Compound & Space group & System & Method & net μ$_{spin}$ per cell [μ_B] & Largest atomic spin magnetic moment [μ_B] \\
\hline
K3BiAs6Se12 & P-3 & neutral H interstitial, 44-atom cell & MS0 & 1 & 0.178 \\